Simulation summary

Within DFT-PBE, PtPdSi2 [P21/m] (+0.75% shear strain between [010] and [001]) is found to have a mean density of states in a window of roughly ±0.2 eV centred on EF of 0.251 states/eV per atom, an E(ε) − E(0) of 0.218 meV per atom and a τ of 0.606 GPa.
HfNbN2 [#123] was studied in rev-vdW-DF2, where its mean density of states in a window of roughly ±0.2 eV centred on EF equals 0.441 states/eV per atom and its mean Fermi speed equals 8.359 10⁵ m/s.
Within PBE+D4, LiAgCl3 [#161] is found to have a mean density of states in a window of roughly ±0.2 eV centred on EF of 0.572 states/eV per atom.
Within DFT-PBEsol, TiNbO4 [Cmmm] (+3% biaxial strain in the (001) plane) is found to have a mean density of states in a window of roughly ±0.2 eV centred on EF of 0.482 states/eV per atom, an E(ε) − E(0) of 22.03 meV per atom and a mean in-plane stress σ∥ (positive = tensile) of 10.64 GPa.
Within DFT (LDA), GaGeSiO6 [#3] (-0.75% isotropic strain within the (010) plane) is found to have a mean density of states in a window of roughly ±0.2 eV centred on EF of 0.871 states/eV per atom, an E(ε) − E(0) of 0.363 meV per atom and a mean in-plane stress σ∥ (positive = tensile) of -0.365 GPa.
Within DFT (LDA), Fe2Co3Ag3 [#99] (uniaxial strain ∥ [001]: +1.5%) is found to have a mean density of states in a window of roughly ±0.2 eV centred on EF of 0.791 states/eV per atom, a largest atomic spin magnetic moment of 2.733 μB, an E(ε) − E(0) of 0.700 meV per atom and a uniaxial stress σ (positive in tension) of 1.331 GPa.
B2 CoAl [Pm-3m] (-2% biaxial strain in the (001) plane) was studied in DFT-PBE, where its mean density of states in a window of roughly ±0.2 eV centred on EF equals 0.438 states/eV per atom, its mean Fermi speed equals 2.930 10⁵ m/s, its E(ε) − E(0) equals 9.037 meV per atom and its mean in-plane stress σ∥ (positive = tensile) equals -5.743 GPa.
Pd8PI [P-4] (+2% uniaxial strain along [110]) was studied in DFT-PBEsol, where its mean density of states in a window of roughly ±0.2 eV centred on EF equals 0.486 states/eV per atom.
Within DFT-PBEsol, NiAs-type SnCu [#194] (+1% [0001] uniaxial strain, lateral dimensions fixed) is found to have a mean density of states in a window of roughly ±0.2 eV centred on EF of 0.319 states/eV per atom, a mean Fermi speed of 11.19 10⁵ m/s, an E(ε) − E(0) of 1.076 meV per atom and a uniaxial stress σ (positive in tension) of 1.764 GPa.
Within DFT-PBE, calcite-type FeCO3 (+0.8% isotropic strain within the (0001) plane) is found to have a mean density of states in a window of roughly ±0.2 eV centred on EF of 0.897 states/eV per atom, a spin polarization ratio near the Fermi energy of -100 %, a largest atomic spin magnetic moment of 3.648 μB, an E(ε) − E(0) of 0.842 meV per atom and a mean in-plane stress σ∥ (positive = tensile) of 1.808 GPa. In the lab, unstrained FeCO3 (calcite type, R-3c) shows an ordered moment of 5 μB (for Fe, neutron diffraction).
Within rSCAN, hcp Mg is found to have a mean density of states in a window of roughly ±0.2 eV centred on EF of 0.337 states/eV per atom and a mean Fermi speed of 10.52 10⁵ m/s.
Within DFT-PBE, Cu2NF [#115] (-2.4% isotropic strain within the (001) plane) is found to have a mean density of states in a window of roughly ±0.2 eV centred on EF of 0.327 states/eV per atom, a mean Fermi speed of 3.421 10⁵ m/s, an E(ε) − E(0) of 6.511 meV per atom and a mean in-plane stress σ∥ (positive = tensile) of -3.357 GPa.
HfCo2PdSi4 [#6] (-2.25% isotropic strain within the (010) plane) was studied in DFT-PBE, where its mean density of states in a window of roughly ±0.2 eV centred on EF equals 0.485 states/eV per atom, its E(ε) − E(0) equals 9.608 meV per atom and its mean in-plane stress σ∥ (positive = tensile) equals -4.351 GPa.
Within DFT-PBEsol, AgNiSn2 [#164] is found to have a mean density of states in a window of roughly ±0.2 eV centred on EF of 0.449 states/eV per atom and a mean Fermi speed of 7.475 10⁵ m/s.
Sr2RuNbO6 [#123] (+3% isotropic strain within the (001) plane) was studied in SCAN, where its mean density of states in a window of roughly ±0.2 eV centred on EF equals 0.508 states/eV per atom and its largest atomic spin magnetic moment equals 0.001 μB.
Within SCAN, TaMo [#166] is found to have a mean density of states in a window of roughly ±0.2 eV centred on EF of 0.891 states/eV per atom.